Task: estimate the GGA-PBE result for cubic Al2BeO4 [Fd-3m] (compare: structure).
Answer: band gap in PBE 6.40 eV
In the lab, Al2BeO4 (chrysoberyl, Pnma) shows a band gap of 9.0 eV (single crystal).

Q: What does r2SCAN+rVV10 give for rhombohedral FHfN [R-3m]?
A: The magnetic moment is 0.00 μB per atom.